DFT results

Calculations on AgKRbSeCl (Cmc2$_{1}$, no. 36) with DD-RSH-CAM with spin-orbit coupling yield a calculated difference between the lowest direct and fundamental band gaps (E$_{dir}$ − E$_{g}$) in DD-RSH-CAM of 0.00 eV.
Calculations on Sn$_{4}$Ni$_{5}$Zr$_{4}$(210) (P$\bar{4}$3m, no. 215) with DFT-r2SCAN yield a surface energy γ of 1.9 J/m2.